First-principles data

We ran r2SCAN on BaNbS₃ (Pm3̄m) and found that its plasma frequency is 4.06 eV, its root mean square (RMS) electron velocity on the Fermi surface is 7.21 ×10⁵ m/s, its ρλ is 21.6 ×10⁻¹⁶ Ω m² and its current spin polarization is 4 %.

When Au₅GaBi (P4/mmm) is calculated with r2SCAN, the formation energy is 0.03 eV/atom.

We ran r2SCAN on Ti₄IrGa (C2/m) and found that its mean imaginary dielectric constant ε₂ due to interband transitions at wavelengths of 800 to 2500 nm is 38.

We ran r2SCAN on Cs3In5Ga4 (I-4m2) and found that its computed smallest direct band-gap energy E_g,dir is 0.49 eV.

When Y₂Au₄InGa₃ (P4̄m2) is calculated with r2SCAN, the resistivity × MFP, worst axis is 14.8 ×10⁻¹⁶ Ω m².

We ran r2SCAN on NaBOB (Cmcm) and found that its EFG tensor eigenvalue V_zz for Na is 1.05 ×10²¹ V/m², its EFG asymmetry (Na) is 0.45, its Na quadrupolar coupling magnitude is 2.64 MHz, its frequency of the uppermost Na NQR line is 1.36 MHz, its EFG tensor eigenvalue V_zz for B is -0.49 ×10²¹ V/m² and its EFG asymmetry (B) is 0.19.

When CeHCl₂ (P6₃/mmc) is calculated with r2SCAN+rVV10, the electron effective mass m* is 26.00 m₀.

We ran r2SCAN+U on ZnV₃O₈ (Cm) and found that its Curie temperature is 46 K, its mean-field ordering temperature is 90 K, its θ_CW is 90 K, its bandwidth of the spin-wave dispersion is 82 meV, its magnon stiffness is 103 meV Å² and its exchange stiffness constant A_ex is 0.30 pJ/m.

We ran r2SCAN on PdCu₄Au (P2₁/m) and found that its mean atoms-in-molecules (AIM) charge on Pd is -0.26 e, its mean atoms-in-molecules (AIM) charge on Cu is 0.19 e and its mean atoms-in-molecules (AIM) charge on Au is -0.51 e.

When Cs3Bi2I3Cl6 (P-3m1) is calculated with r2SCAN+rVV10, the E_hull is 63 meV atom⁻¹, the cohesive energy per atom is 2.91 eV/atom, the ρ_calc is 4.20 g/cm3 and the DFT+SOC formation energy is -1.447 eV/atom.

When FrInO (Cmce) is calculated with r2SCAN+rVV10, the computed energy gap is 0.00 eV.

We ran r2SCAN on Cu₃ScO₆ (Cmmm) and found that its net spin moment is 0.00 μB/atom.

We ran r2SCAN+U on Ca₂CrTaO₆ (P2₁/m) and found that its splitting between the top valence band and the next same-spin band is 0.00 eV.

We ran r2SCAN on ScNb4Ru5 (P4/mmm) and found that its reflectance at 450 nm is 62 %, its reflectance at 550 nm is 56 %, its reflectance at 633 nm is 52 % and its reflectance at 650 nm is 51 %.

When Mg₆Ga₅Bi (Cmmm) is calculated with r2SCAN, the DOS(E_F) (with SOC) is 0.36 per eV per atom.

When LaYZn₂Ge₂ (P6₃/mmc) is calculated with r2SCAN, the position of the reflectivity dip is 480 nm and the dip reflectivity R_dip is 44 %.

When Na2Sn3F8 (P1) is calculated with r2SCAN, the number of electrons in occupied 5s states per Sn atom is 1.7, the Sn 5s-band center vs. VBM (occupied states) is -3.23 eV, the number of electrons in occupied 5p states per Sn atom is 0.9, the Sn 5p-band center vs. VBM (occupied states) is -3.12 eV, the number of electrons in occupied 2p states per F atom is 5.7 and the F 2p-band center vs. VBM (occupied states) is -3.74 eV.

We ran r2SCAN on BiPd₂O₄ (P1̄) and found that its shortest Pd–O bond length is 1.97 Å and its shortest Bi–O bond length is 2.25 Å.

We ran r2SCAN+U on AcCuPuO₆ (C2) and found that its maximum spin moment within an atomic sphere is 1.15 μB.

We ran r2SCAN on Hf₅Ru₄Pd (P4/mmm) and found that its bare conduction-electron plasma energy E_p is 4.05 eV, its lowest of the three principal unscreened plasma energies is 3.97 eV, its lowest-energy plasmon is 12.70 eV, its α_s (opaque sample) is 46 %, its luminous transmittance T_lum for a 10 nm thin film is 26 % and its spectral width of the indefinite-permittivity range is 0.00 eV.

When KMgCoCl₅ (C2/c) is calculated with r2SCAN+U+rVV10, the V/N is 25.0 Å³/atom.

When TiCoIr6 (P4/mmm) is calculated with r2SCAN, the log-log slope of magnetic moment versus volume is 0.57 and the incompressibility K is 318 GPa.

We ran r2SCAN on TaPd₄Zn₅ (P4/mmm) and found that its partial DOS of Ta 5d states at E_F per eV and Ta atom is 0.87, its partial DOS of Pd 4d states at E_F per eV and Pd atom is 0.14 and its partial DOS of Zn 3d states at E_F per eV and Zn atom is 0.009.

We ran r2SCAN on Sr₂Cu₃SnGe₄ (P4̄m2) and found that its DOS(E_F) (with SOC) is 0.35 per eV per atom.